Calculated properties

| Crystal | Space group | Case | Method | Calculated band gap [eV] | experiment |
|---|---|---|---|---|---|
| B3P2Sb(11-20) surface | No. 156 | 8.5 Å film | HSE06@PBE | 0.8 | - |
| germanium(001) surface | - | 4.3 Å film, hydrogen-capped | PBE+D3(BJ) | 2.1 | - |
| Ge2Mg3N8Sn2Zn | No. 1 | - | DFT (PBE) | 1.4 | - |
| Al3GaN6ScY | No. 5 | - | HSEsol | 2.9 | - |
| rock-salt SnTe | Fm-3m | - | DFT-LDA | 0.0 | band gap 0.3 eV (NaCl type) |
| zinc-blende boron monophosphide(110) surface | No. 216 | 11.2 Å film | rev-vdW-DF2 | 0.3 | bulk BP (F-43m): band gap 2.0 eV (298 K) |
| PtPdGe2 | P21/m | (010) surface, 3.6 Å film | DFT (PBE) | 0.0 | - |
| body-centered tetragonal zinc(II) oxide(110) surface | - | 17.6 Å film | HSE06@PBE | 2.6 | bulk ZnO (phase not stated): band gap 3.4 eV (bulk, experimental value) |
| La4N2S3(100) surface | No. 58 | 13.6 Å film | HSE03 | 0.9 | - |
| ZrGe2Si3N8 | R-3m | - | DFT (PBEsol) | 0.7 | - |
| GeO4Si(110) surface | No. 20 | 15.2 Å film | HSE06@PBE | 6.0 | - |
| NiAl | C2/m | (100) surface, 21.4 Å film | r2SCAN+rVV10 | 0.0 | bulk NiAl (CsCl structure, Pm-3m): band gap 0 eV (metallic, no gap) |
| Al2As2GaSb(100) surface | No. 119 | 8.4 Å film | HSE06@PBE | 1.4 | - |
| AgAl3Na2O6 | No. 12 | - | DFT (PBE) | 2.0 | - |
| TiSi2 | - | (001) film, about 8 Å thick, with Hf for the outermost Ti | DFT (PBEsol) | 0.0 | - |
| orthorhombic ZnSiN2 | Pna21 | (100) surface, 7.9 Å film | HSE06 hybrid DFT | 3.3 | - |